When Nb7Ru6B8 in P6/m is calculated with r2SCAN meta-GGA, the reflectance (λ = 450 nm) is 59 %, the reflectance (λ = 550 nm) is 61 %, the reflectance (λ = 633 nm) is 59 % and the reflectance (λ = 650 nm) is 59 %.
We ran r2SCAN meta-GGA on V2P5 in Pnma and found that its electron occupation of the 3d subshell per vanadium atom is 4.1, its vanadium 3d band centre (filled states only, Fermi level at zero) is -2.63 eV, its electron occupation of the 3p subshell per phosphorus atom is 3.4 and its phosphorus 3p band centre (filled states only, Fermi level at zero) is -4.88 eV.